Ga$_5$Al$_3$N$_6$As$_2$ [P3m1], S substitutional on As (next to 4 Ga), 1 out of 6; DFT-HSE06; density of electronic states g(E) within roughly 0.4 eV on either side of the Fermi level: 0.055 states/eV per atom
HfW$_2$TiO$_8$ [Imm2], N substitutional on O (site 1 of 4), doped with 12.5% nitrogen; rev-vdW-DF2; density of electronic states g(E) within roughly 0.4 eV on either side of the Fermi level: 0.554 states/eV per atom
Sn4SbP2 [R-3m], (10-11) surface, 10.5 Å film; DFT-PBEsol; workfunction: 4.6 eV
ordered Si$_{3.5}$Ge$_{2.5}$C [C2], neutral C-on-Ge antisite (site 3 of 3), 56-atom simulation cell, with respect to the elemental phases; DFT (LDA) (remark: doubtful: it includes the strain energy of another functional's geometry); formation enthalpy: 2.0 eV
Sr4CaO5 [I4/m], Na substituting for Ca, 1 in 4; DFT-r2SCAN; energy of substitution: 4.6 eV
InGa$_3$Al$_8$As$_{12}$ [Cm]; DFT-HSE06 (remark: doubtful: it includes the strain energy of another functional's geometry); enthalpy of formation: -0.6 eV per atom
Mo$_{15}$Co [Pm-3m], neutral Co-on-Mo antisite (site 1 of 4), 32-atom supercell, Mo-rich conditions; DFT-PBEsol; formation enthalpy: -0.4 eV
Rh3Cu5 [R-3m], neutral Rh vacancy, 32-atom cell; DFT-r2SCAN; mean outward NN displacement Δr around the defect: -0.038 Å; maximum host-atom displacement Δr$_{max}$: 0.056 Å
Ca$_2$CuZn$_4$Ge$_3$ [C222], As substitutional on Ge (4-fold site), 1 out of 9; DFT-r2SCAN; density of electronic states g(E) within roughly 0.4 eV on either side of the Fermi level: 0.249 states/eV per atom
Ba$_2$ZnO$_3$ [C2/c], Na substitutional on Ba (site 2 of 2), 1 out of 8; rVV10; theoretical largest spacing between adjacent energy levels near the Fermi level: 2.662 eV; theoretical energy gap between occupied and unoccupied states: 0.000 eV
TbAgTe$_2$ [P-42$_1$m]; DFT-HSE06 (remark: not the ground state); maximum site-projected spin moment: 5.919 Bohr magnetons
Ga$_2$AlSb$_3$ [Pmm2], neutral Al-on-Ga antisite (site 2 of 3), 24-atom simulation cell, with respect to the elemental phases; DFT (LDA) (remark: doubtful: it includes the strain energy of another functional's geometry); formation enthalpy: -0.1 eV
TaWMo$_2$C$_4$ [P3m1]; DFT-r2SCAN; density of electronic states g(E) within roughly 0.4 eV on either side of the Fermi level: 0.333 states/eV per atom
Nb$_2$Sn$_3$S$_7$Se$_3$ [Cm], 2D form, 1L nanosheet; SG4 (remark: doubtful: the gap is so narrow that the bands may be crossed or inverted); theoretical lowest direct band-gap energy E$_{dir}$: 0.301 eV
LaCo2Zn5 [Immm], neutral La vacancy, 32-atom cell; DFT-PBEsol; density of electronic states g(E) within roughly 0.4 eV on either side of the Fermi level: 0.657 states/eV per atom
Rh2O3(II)-type aluminum oxide, Te substitutional on Al, doped with 12.5% tellurium; DFT-HSE06; theoretical largest spacing between adjacent energy levels near the Fermi level: 1.917 eV; theoretical energy gap between occupied and unoccupied states: 0.939 eV; total spin moment m$_s$ of the cell: 1 Bohr magnetons [measured: undoped Al2O3 (phase not stated): band gap 8.7 eV (approximate value)]
TaVWSi$_6$ [Fmm2]; DFT-PBEsol; bulk modulus B: 202 GPa
Fe4GaAl3 [Pmmm]; PBEsol+DMFT; largest screened d-shell local moment in the paramagnetic phase: 0.742 Bohr magnetons; largest instantaneous d-shell magnetic moment: 1.801 Bohr magnetons; ratio of the quasiparticle effective mass to the band mass: 1.792
Ir4CuAl5 [P4/mmm]; DFT-r2SCAN; atomic volume: 13 Å³ per atom
CaIn$_2$Ga$_2$ [I4/mmm], neutral Ca interstitial, 25-atom simulation cell, with respect to the elemental phases; DFT-r2SCAN; formation enthalpy: 1.6 eV
IrPdCuGa [F-43m], neutral Ga vacancy, 32-atom cell, from the pure elements; PET-OMat-S (machine-learned potential); formation enthalpy: 3.2 eV
Mg2Al2S3Te2 [P-3m1], sheet, 1 layer; r2SCAN+D3(BJ); ionization potential (IP): 5.5 eV
In7P4As3 [Cm], neutral In vacancy (site 1 of 7), 42-atom cell; AK13 (remark: doubtful: the moment doesn't fit the electron count, so bands are partly filled on this k-mesh); total spin moment m$_s$ of the cell: 1.998 Bohr magnetons; maximum site-projected spin moment: 0.238 Bohr magnetons
monoclinic fergusonite lutetium niobate, Mn substitutional on Lu, 1 out of 4; DFT-r2SCAN; theoretical energy gap between occupied and unoccupied states: 1.129 eV
rhombohedral cadmium metastannate, Y substitutional on Sn, 1 out of 8; DFT-PBEsol; energy of substitution: -2.3 eV
VP4 [C2/c], (001) surface, 5.4 Å film; DFT-HSE06; density of electronic states g(E) within roughly 0.2 eV on either side of the Fermi level: 0.202 states/eV per atom
Ni$_3$CuAl$_2$ (110) [P4/mmm], 6.1 Å thin film; MS-B86bl; workfunction: 4.8 eV
Cs$_2$PoI$_6$ [Fm-3m], Ta substitutional on Po, 1 out of 4; DD-r2SCANH; total spin moment m$_s$ of the cell: 1 Bohr magnetons; maximum site-projected spin moment: 0.748 Bohr magnetons
Sc$_4$FeTe (001) [C2/c], 7.6 Å thin film; optPBE-vdW; density of electronic states g(E) within roughly 0.2 eV on either side of the Fermi level: 1.099 states/eV per atom
HfTiSSe$_3$, 2D form; DFT-HSE06; theoretical largest spacing between adjacent energy levels near the Fermi level: 0.671 eV; theoretical energy gap between occupied and unoccupied states: 0.671 eV
Zr$_5$Ru$_4$Cu [P4/mmm]; DFT-PBEsol; elastic tensor component C$_{33}$: 269.2 GPa; elastic tensor component C$_{44}$: 65.36 GPa; ν (Hill average): 0.320; polycrystalline longitudinal elastic wave velocity v$_l$: 5.524 km s⁻¹; isotropic aggregate V$_S$: 2.842 km s⁻¹; θ$_D$ from elastic constants: 369.3 K
MgCdZnS$_3$ [Cm]; DFT-PBEsol; G$_{VRH}$: 21.82 GPa; isotropic Young's modulus in the Voigt–Reuss–Hill (VRH) scheme: 58.85 GPa; ν (Hill average): 0.349